Simulation summary

Compound, System, Functional, Remark, Shortest Si–Si bond length [Å], Length of the longest silicon–silicon bond [Å], Si–C bond length to the adsorbate [Å]
bare Si(100) in the p(2×2) buckled-dimer reconstruction, "surface Si atom (bonded to 3 Si, and to C of the adsorbate; 0.3 Å below the adsorbate-free surface's top heavy atom) beside reacted AlHMe2 (split into CH4Al (on Si) and CH3 (on Si)), areal coverage of 0.85 per square nanometer", r2SCAN+rVV10, other products may be lower, 2.33, 2.41, 1.89